amorphous iron-cobalt-boron (69 at.% Fe, 14 at.% Co and 17 at.% B) by DFT (r2SCAN) (remark: a learned potential made the glass) → material density 7.558 g/cc, mean coordination number 12.3, average nearest-neighbor bond length 2.485 Å, energy of formation from the elements 0.0349 eV atom⁻¹
amorphous Zr-Bi-Al-O (cation ratio Zr:Bi:Al = 49:46:5) by r2SCAN+rVV10 (remark: a learned potential made the glass) → material density 6.993 g/cc, elastic modulus (E) 90.0 GPa, average cation coordination number 5.78, average nearest-neighbor bond length 2.194 Å, energy of formation from the elements -2.64 eV atom⁻¹
amorphous iron-cobalt-aluminum-boron (49 at.% Fe, 20 at.% Co, 16 at.% Al and 15 at.% B) by DFT (r2SCAN) (remark: a learned potential made the glass) → material density 6.774 g/cc, mean coordination number 12.2, average nearest-neighbor bond length 2.503 Å, energy of formation from the elements -0.0506 eV atom⁻¹
amorphous Si28.2Mg12.1O41.8N17.9 by r2SCAN+rVV10 (remark: a learned potential made the glass) → material density 2.769 g/cc, elastic modulus (E) 124 GPa, average cation coordination number 4.24, average nearest-neighbor bond length 1.808 Å, energy of formation from the elements -2.36 eV atom⁻¹
amorphous Al76Hf19La5 oxide by r2SCAN+rVV10 (remark: a learned potential made the glass) → material density 4.849 g/cc, elastic modulus (E) 152 GPa, average cation coordination number 5.04, average nearest-neighbor bond length 1.940 Å, energy of formation from the elements -3.36 eV atom⁻¹
amorphous iron-cobalt-boron-carbon (55 at.% Fe, 30 at.% Co, 10 at.% B and 5 at.% C) by DFT (r2SCAN) (remark: a learned potential made the glass) → material density 7.760 g/cc, mean coordination number 12.2, average nearest-neighbor bond length 2.479 Å, energy of formation from the elements 0.0855 eV atom⁻¹
amorphous As21Te50Se29 by r2SCAN+rVV10 (remark: a learned potential made the glass) → material density 5.128 g/cc, elastic modulus (E) 16.9 GPa, mean coordination number 2.30, average nearest-neighbor bond length 2.617 Å, energy of formation from the elements 0.0616 eV atom⁻¹
amorphous Ge34Ga15As11S40 by a learned potential → mass density ρ_m 3.896 g/cc, atomic density 41.73 atoms/nm³, mean coordination number 3.223
amorphous Al-Hf-Zr-O (cation ratio Al:Hf:Zr = 36:35:29) by r2SCAN+rVV10 (remark: a learned potential made the glass) → material density 6.326 g/cc, elastic modulus (E) 141 GPa, average cation coordination number 5.77, average nearest-neighbor bond length 2.029 Å, energy of formation from the elements -3.52 eV atom⁻¹
amorphous Ta-Ti-O (cation ratio Ta:Ti = 61:39) by r2SCAN+rVV10 (remark: a learned potential made the glass) → material density 6.456 g/cc, elastic modulus (E) 102 GPa, average cation coordination number 5.63, average nearest-neighbor bond length 1.952 Å, energy of formation from the elements -3.11 eV atom⁻¹
amorphous Si17.2B14Y7.8O48.8N12.2 by r2SCAN+rVV10 (remark: a learned potential made the glass) → material density 2.961 g/cc, elastic modulus (E) 78.0 GPa, average cation coordination number 4.12, average nearest-neighbor bond length 1.801 Å, energy of formation from the elements -2.60 eV atom⁻¹
amorphous Hf59Ti29Y12 oxide by r2SCAN+rVV10 (remark: a learned potential made the glass) → material density 7.542 g/cc, elastic modulus (E) 144 GPa, average cation coordination number 6.31, average nearest-neighbor bond length 2.091 Å, energy of formation from the elements -3.63 eV atom⁻¹
amorphous As3Te2Se5 by r2SCAN+rVV10 (remark: a learned potential made the glass) → material density 4.723 g/cc, elastic modulus (E) 16.1 GPa, mean coordination number 2.34, average nearest-neighbor bond length 2.496 Å, energy of formation from the elements 0.00759 eV atom⁻¹
amorphous Si36.6Al6O8N49.4 by r2SCAN+rVV10 (remark: a learned potential made the glass) → material density 3.008 g/cc, elastic modulus (E) 242 GPa, average cation coordination number 4.03, average nearest-neighbor bond length 1.749 Å, energy of formation from the elements -1.34 eV atom⁻¹
amorphous Si22.6Al10.7Y6.4O39.2N21.1 by r2SCAN+rVV10 (remark: a learned potential made the glass) → material density 3.374 g/cc, elastic modulus (E) 150 GPa, average cation coordination number 4.49, average nearest-neighbor bond length 1.887 Å, energy of formation from the elements -2.47 eV atom⁻¹
amorphous germanium-silicon-selenium (29 at.% Ge, 15 at.% Si and 56 at.% Se) by a learned potential → mass density ρ_m 4.006 g/cc, atomic density 34.71 atoms/nm³, mean coordination number 2.871